Q: What does HSE06+D3 give for Na2ZrCl6 (space group R-3)?
A: The atomic volume is 26.6 Å^3/atom.

Q: What does PET-MAD-S 1.6 (machine-learned potential) give for Pb2HgSnTe4 (space group R3m)?
A: The atomic volume is 32.8 Å^3/atom.

Q: What does MACE-MPA-0 (machine-learned potential) give for MnNi3S4 (space group P-43m)?
A: The atomic volume is 17.6 Å^3/atom.

Task: estimate the MS-PBEl result for RbHgBiCl6 (space group P312).
Answer: atomic volume 36.7 Å^3/atom